First-principles data

1. ordered Cd0.5Hg0.5Se (Cm, #8): HSE06 lattice constant a 14.45 Å, lattice constant b 4.361 Å, lattice constant c 7.537 Å, density 6.688 g/cm³, mean distance to the nearest neighbour 2.664 Å, β of the conventional cell 100.1 °
2. WRuO4 (Cmmm): r²SCAN lattice constant a 6.765 Å, lattice constant b 6.859 Å, lattice constant c 2.826 Å
3. AlB2NSb2 (Cm, #8): r²SCAN lattice constant a 6.120 Å, lattice constant b 3.530 Å, lattice constant c 8.796 Å, density 5.350 g/cm³, mean distance to the nearest neighbour 1.986 Å, mean distance from Al to its 3 nearest neighbours 2.094 Å
4. tungsten chromium nitride W5CrN6 (P3m1, #156): r²SCAN lattice constant a 2.937 Å, lattice constant c 18.50 Å
5. Ca-Cu compound Ca4Cu (Cc, #9), Ag_Cu, sublattice concentration 1/6: r²SCAN lattice constant a 9.676 Å, lattice constant b 9.695 Å, lattice constant c 7.391 Å, mean distance from the doped site to its 8 nearest neighbours 3.225 Å, change in volume per atom 0.800 %
6. Hf2WTiO8 (Pm), Nb substituting for Hf (site 1 of 2), 1 in 4: PBEsol lattice constant a 4.767 Å, lattice constant b 3.053 Å, lattice constant c 9.527 Å, mean distance from the doped site to its 6 nearest neighbours 2.003 Å, change in volume per atom -0.817 %
7. Ti5C3Si2 (C2/m, #12): r²SCAN lattice constant a 5.298 Å, lattice constant b 3.060 Å, lattice constant c 15.34 Å, density 4.456 g/cm³, mean distance to the nearest neighbour 2.225 Å, mean distance from C to its 6 nearest neighbours 2.129 Å
8. K2MgSnTe4 (I-42m), Sr substituting for K, 1 in 8: r²SCAN lattice constant a 8.629 Å, lattice constant c 7.365 Å, mean distance from the doped site to its 10 nearest neighbours 3.637 Å, change in volume per atom -1.851 %